At the r²SCAN-D4//ωB97M-V level, the gas-phase reaction Zr(NHMe)4 → ZrH(NHMe)3 + HN=CH2 (remark: not checked against measurements; the saddle lies below the separated products) shows a ΔH‡_298K for a single step of 158.4 kJ/mol.

According to r²SCAN-D4//ωB97X-D3(BJ) (ωB97X-V for some structures), the exchange reaction MoOF<sub>4</sub>(g) + Si<sub>2</sub>H<sub>6</sub>(g) → MoH(O)F<sub>3</sub>(g) + SiH<sub>3</sub>SiH<sub>2</sub>F(g) (remark: not checked against measurements) has a singlet TS enthalpy relative to isolated reactants (T = 298 K) of 79.6 kJ/mol.

At the CCSD(T)//ωB97X-D3(BJ) level, the gas-phase reaction HF + Si(NH2)4 → NH3 + SiF(NH2)3 (second reactant: a molecular model of an amino group; surface modeled: silicon nitride) (remark: not checked against measurements; part of the path wasn't followed, so the barrier may be higher) shows a singlet TS enthalpy relative to isolated reactants (T = 298 K) of 11.6 kJ/mol.

According to rev-vdW-DF2//ωB97M-V, the gas-phase reaction Ni(dmap)2 → NiH(dmap) + CH3N(CH3)CH2C(CH3)O (dmap: 1-dimethylamino-2-propoxide) (remark: the same calculation in ωB97M-V missed its lab check on main-group barriers; the saddle lies below the separated products; a ground state's spin is unsure; the products need a change of spin) has an activation enthalpy ΔH‡ at 298 K, one step of 142.2 kJ/mol.

At the PBE0-D3(BJ) level, the gas-phase reaction ZnMe(NiPr2) → ZnMe(NHiPr) + propene (remark: not checked against measurements) shows a ΔH‡_298K for a single step of 250.5 kJ/mol and an entropy change from reactants to transition state at 298 K and 1 bar, one step of -3 J/(mol K).

At the ωB97M(2)//PBE0-D3(BJ) level, the gas-phase reaction V(OiPr)4 + NH3 → V(NH2)(OiPr)3 + iPrOH (remark: not checked against measurements; the barrier from the reactants' complex may be much higher) shows a H<sub>TS</sub> − ΣH(separated reactants) at 298 K, one step of 66.9 kJ/mol.

According to r²SCAN+rVV10//PBE0-D3(BJ), the gas-phase reaction AlH2Br → AlH + HBr (remark: the same calculation in ωB97M-V missed its lab check on main-group barriers; the saddle lies below the separated products) has an activation enthalpy ΔH‡ at 298 K, one step of 263.5 kJ/mol.

According to CCSD(T)//ωB97X-D3(BJ), the gas-phase addition MoOCl3 + H2O → Mo(OH)2Cl3 (remark: not checked against measurements; its basis overbinds saddles with such heavy atoms, so the barrier is probably too low) has a ΔH‡ (298 K, doublet path, vs. separated reactants) of 87.1 kJ/mol.

According to ωB97M-V//ωB97X-D3(BJ), the gas-phase addition OsO4 + CH4 → OsO2(CH3O)(OH) (remark: not checked against measurements) has a singlet TS enthalpy relative to isolated reactants (T = 298 K) of 178.5 kJ/mol.

According to r²SCAN-D4//PBE0-D3(BJ), the gas-phase reaction Zr(MeCp)2Me(OMe) + HF → Zr(MeCp)2MeF + MeOH (remark: not checked against measurements; the reactants first form a complex; the barrier from the reactants' complex may be much higher) has a H<sub>TS</sub> − ΣH(separated reactants) at 298 K, one step of -38.1 kJ/mol.

According to CCSD(T)//ωB97X-D3(BJ), the gas-phase protolysis WO2Cl2 + CH3OH → WO2(CH3O)Cl + HCl (remark: the same calculation in ωB97M-V missed its lab check on activation energies; its basis overbinds saddles with such heavy atoms, so the barrier is probably too low) has a singlet TS enthalpy relative to isolated reactants (T = 298 K) of 15.6 kJ/mol.

At the PBE0-D3(BJ)//ωB97X-D3(BJ) level, the gas-phase protolysis Mo(CH2CHCH2)Cp(CO)2 + CH3OH → Mo(CH2CHCH2)(CH3O)(CO)2 + CpH (remark: the same calculation in ωB97M-V missed its lab check on activation energies; the saddle lies below the separated products; part of the path wasn't followed, so the barrier may be higher) shows a singlet TS enthalpy relative to isolated reactants (T = 298 K) of 138.3 kJ/mol.